C22H32MnN12O10 (P-1) | DFT-HSE06 | calculated direct gap Eg^dir 3.20 eV
MgPd2ZnGa (P21/m) | DFT-r2SCAN | hyperbolic window width 0.00 eV | avg. Im ε_inter for λ from 800 to 2500 nm 30